First-principles data

Q: What does PBEsol give for MgCdGe2O4 (Pmm2)?
A: The formation enthalpy is -1.36 eV per atom.